| Crystal | Space group | Case | Functional | Remark | Result |
|---|---|---|---|---|---|
| TiB2 | P6/mmm | N migration by the interstitial mechanism | PBEsol on rescaled r²SCAN geometries | not checked against measurements; one hop wasn't confirmed by a DFT saddle, so a barrier may be higher; reaching this path from the most stable site may cost more | migration barrier for diffusion in three dimensions (without zero-point energy) 0.63 eV; migration barrier for diffusion in three dimensions (with zero-point energy from r2SCAN) 0.60 eV |
| Cl-doped amorphous In-Zn-O (one Cl_O, In:Zn = 5:1) | - | at an O site originally bonded to Zn at 1.90 Å, In at 2.09 Å, In at 2.22 Å | r²SCAN | a learned potential made the glass; not checked against measurements; one site in one model | Fermi level, counted upwards from the conduction band minimum, at which the ion takes two electrons and parts into a neutral O vacancy and a distant ion (charge +1) 2.05 eV |
| a free-standing (111) film of 6 cation layers cut from monoclinic (P21/c) ZrO2 | - | bare, doped with 1 Ti for Zr per 49 Å² cell, dopants in the second cation layer | r²SCAN+rVV10 | not checked against measurements | mean effective coordination number of Ti 5.3; mean bond length of Ti 1.973 Å; mean Bader charge of Ti 2.34 e; mean change in the bond vectors far from the dopants 0.01 Å |
| 2H-AlN | - | Ni at the Al position, charge 0, spin 3/2, about C3v symmetry, nucleus: Al with 4 N at 1.88 to 1.90 Å, 3.08 Å from the atom with the most spin, mean of 3 alike | r²SCAN on HSE06 geometries | - | quadrupole coupling eQVzz/h of ²⁷Al 2.15 MHz; net spin on the atom (in its Voronoi cell) 0.006 electrons |
| the gas-phase ligand exchange NiCl2 + Zn(C2H5)2 → Ni(C2H5)Cl + Zn(C2H5)Cl | - | - | collision-limit rate theory on r²SCAN-D4//ωB97X-D3(BJ) | not checked against measurements; no saddle was found, and the real rate may be far lower; one step's saddle wasn't found in DFT; needs a change of spin, so may be far slower; the pair may be trapped as a complex | log10 of an upper bound on the rate constant in cm³ molecule⁻¹ s⁻¹ (100 °C, singlet path, high-pressure limit) -9.6; log10 of an upper bound on the rate constant in cm³ molecule⁻¹ s⁻¹ (200 °C, singlet path, high-pressure limit) -9.5; log10 of an upper bound on the rate constant in cm³ molecule⁻¹ s⁻¹ (300 °C, singlet path, high-pressure limit) -9.5; log10 of an upper bound on the rate constant in cm³ molecule⁻¹ s⁻¹ (400 °C, singlet path, high-pressure limit) -9.4 |
| zinc blende GaAs | #216 | N at the As position paired with the As vacancy, charge +1, C1 symmetry, local vibrational mode: the 3rd highest of 3 | r²SCAN | the cell may be too small | isotope shift of the harmonic wavenumber (¹⁵N in place of ¹⁴N at the defect's N) -12.9 cm-1 |
| bare rutile TiO2(110) | - | ordered monolayer of the sulfonic acid C18H38O3S (R-SO3H → RSO3* + H*, R = octadecyl, H* on a surface anion) | rev-vdW-DF2 | this kind of calculation missed its lab check; sensitive to the slab's thickness; at one density or more, not every molecule is bonded to the surface; at one density or more, protons moved, so the layer isn't quite the equation's product | packing density with the lowest energy per molecule (out of 2.61, 3.49 and 5.23) 2.61 molecules/nm² |
| single W adatom on a coherently strained Pd bilayer on a substrate of Ru(0001) | - | - | transition-state theory on r²SCAN+rVV10 | not checked against measurements; the added element's arrangement is assumed; the prefactor is assumed, and may be tenfold off; only a scale, as the barrier is under 3 kT | rate per path of hopping in the easiest direction (250 °C) 5.6e+11 s⁻¹; rate per path of hopping in the easiest direction (400 °C) 1.4e+12 s⁻¹ |
| single adatom of Co at a step of type A (square microfacet) on Mg(0001) | - | - | transition-state theory on RPBE with r²SCAN+rVV10's prefactor | the same calculation in r2SCAN+rVV10 missed its lab check on barriers; the adatom is metastable, as it's lower once it enters or rearranges the surface | rate per path of descending the step by a hop (25 °C) 280000 s⁻¹; rate per path of descending the step by a hop (100 °C) 7.3e+06 s⁻¹; rate per path of descending the step by a hop (250 °C) 3e+08 s⁻¹; rate per path of descending the step by a hop (400 °C) 2.4e+09 s⁻¹ |
| pristine (1̄11) facet of m-ZrO₂ | - | surface O atom (bonded to 3 Zr, and to Si of the adsorbate; 0.4 Å below the adsorbate-free surface's top heavy atom) beside intact adsorbed Si(OEt)4, coverage 0.75 per nm² | PBEsol ΔSCF on r²SCAN+rVV10 geometries | its lab check passed, but had no case like this | core-level O 1s binding energy (from the vacuum level of the adsorbate-free surface, calibrated to one measured line) 536.07 eV; core-level O 1s binding-energy shift (relative to the substrate's own line) 0.73 eV |
| SiHCl₃* → SiHCl₂* + Cl* on Co/Si-terminated CoSi(100) with 1.9 (EtCp) per nm² already adsorbed | - | 1.56 nm² cell | harmonic transition-state theory on optB88-vdW//rev-vdW-DF2 | the same calculation in rev-vdW-DF2 missed its lab check on clean surfaces' barriers; it may split as it lands; DFT didn't follow the whole path | log10 of the forward rate constant in s⁻¹ (200 °C) 9.7; log10 of the forward rate constant in s⁻¹ (300 °C) 10.2; log10 of the forward rate constant in s⁻¹ (400 °C) 10.5 |
| hydroxylated (101) face of α-cristobalite SiO₂ with 4.9 OH nm⁻² present as single silanols | - | band of the bend of OH bonded to Si (mixed with the torsion of OH bonded to Si; the lower in wavenumber of 2 such; one mode per cell) at the reacting site after the step O-HfI3* + NH3 → O-HfI2(NH2)* + HI (earlier: HfI4 binds at O-H and loses I as HI), 1.6 nm² cell | PBEsol | not checked against measurements; another conformer than in r2SCAN+rVV10; the product may have lower forms | infrared intensity (per cell, field normal to the surface) 80 km/mol |
| a-In–Ga–Zn–O with cation ratio In:Ga:Zn = 2:1:2 | - | In atom (bonded to 5 O; to 6 O without the defect; 2.69 Å from the defect) at an O vacancy (charge +2; the missing O was bonded to 2 In, 1 Ga and 1 Zn; nearest metals Zn at 2.0 Å, Ga at 2.5 Å, In at 2.6 Å, In at 2.7 Å and Ga at 2.8 Å) | r²SCAN | not checked against measurements; a learned potential made the glass; without the cell's charged background, about 0.2 eV higher per unit of positive charge; with the core hole its sign may differ | initial-state In 1s binding-energy shift (relative to its element's mean in the defect-free film) -0.05 eV; initial-state In 1s binding-energy shift (relative to the same atom without the defect) 0.16 eV |
| zinc-blende ZnS(110) with one H₂S per top-layer Zn, one third dissociated to SH + H | - | C atom (in C2H5Zn; bonded to 2 H, C and Zn) of the adsorbed product of the step S-H* + ZnEt2 → S-ZnEt* + C2H6, coverage 0.82 per nm² | r²SCAN ΔSCF on r²SCAN+rVV10 geometries | not checked against measurements; the surface is metastable, as it has a lower form; the product may have lower forms | core-level C 1s binding-energy shift (relative to C bonded to 2 H, C and Zn in gaseous ZnEt2) -1.99 eV; initial-state part of the C 1s shift (relative to C bonded to 2 H, C and Zn in gaseous ZnEt2) -0.59 eV; final-state (screening) part of the C 1s shift (relative to C bonded to 2 H, C and Zn in gaseous ZnEt2) -1.40 eV |
| bixbyite In2O3 | Ia-3 | Mg on In's site next to a vacancy of O, on the In site with 6 O neighbours at a mean 2.19 Å, net spin 1 μB at charge +2 and 0 μB at charge +1, in a metastable form at charge +1 | HISS | such values missed their lab check | effective phonon energy (charge +2, along the +2/+1 configuration coordinate) 29 meV; relaxation energy (charge +1, from the geometry of charge +2) 1.57 eV; Huang Rhys factor (charge +1, from the geometry of charge +2) 39; effective phonon energy (charge +1, along the +2/+1 configuration coordinate) 37 meV; emission width at 0 K (electron capture at charge +2) 0.56 eV |
| O on N's site with added H near the interface of Si3N4 on the polar faces of GaN | - | 3.9 Å into the GaN from interface 1, the Ga face, (0001), of GaN against Si3N4 | HSE06 | one site in one model | net spin moment (charge state 0) 0.00 μB |